First-principles data

optB88-vdW gives Nb2Ni2In in P4/mbm a density of states within about 0.2 eV of the Fermi level of 0.881 states/eV per atom. revTPSS gives AgNbO₃ (silver niobium oxide) in R-3 a mean electron mass of 1.74 electron masses.